Simulation summary

titanium carbide (Ti4C) in R-3m
functional: r²SCAN
reflectance at a wavelength of 450 nm: 45 %
reflectance at a wavelength of 550 nm: 45 %
reflectance at a wavelength of 633 nm: 46 %
reflectance at a wavelength of 650 nm: 47 %